Simulation summary

ordered Al0.4In0.4Ga0.2P0.6As0.4 (Pm, No. 6) / PBE (remark: doubtful: it includes the strain energy of another functional's geometry) / alloy formation enthalpy from the R3m parent compounds In4GaP3As2 and Al4GaP3As2 7.306 meV per atom